Formula	Symmetry	Method	Result
C4H3BrO4	P-1	r²SCAN+rVV10	electron effective mass for density of states calculations 9.3 m0; 300 K effective density of conduction-band states NC 7.2e+20 cm^-3; energy separation between the two lowest conduction bands 0.01 eV; hole mass 9.0 m0; effective hole mass for density of states calculations 10 m0; hole effective density of states (Nv) at 300 K 8.3e+20 cm^-3
Na2Ru3O8	C2/m	r²SCAN	electron effective mass for density of states calculations 11 m0; 300 K effective density of conduction-band states NC 9.8e+20 cm^-3; energy separation to the next conduction band of the same spin 0.00 eV; hole mass 2.1 m0; effective hole mass for density of states calculations 2.6 m0; hole effective density of states (Nv) at 300 K 1.1e+20 cm^-3
RaV(PO4)2	C2/m	r²SCAN+U	electron effective mass for density of states calculations 8.7 m0; 300 K effective density of conduction-band states NC 6.5e+20 cm^-3; energy separation to the next conduction band of the same spin 0.12 eV; hole mass 9.0 m0; effective hole mass for density of states calculations 13 m0; hole effective density of states (Nv) at 300 K 1.1e+21 cm^-3
C16H13FN2O2	P-1	r²SCAN+rVV10	electron effective mass for density of states calculations 8.2 m0; 300 K effective density of conduction-band states NC 5.9e+20 cm^-3; energy separation between the two lowest conduction bands 0.01 eV; hole mass 6.3 m0; effective hole mass for density of states calculations 6.6 m0; hole effective density of states (Nv) at 300 K 4.3e+20 cm^-3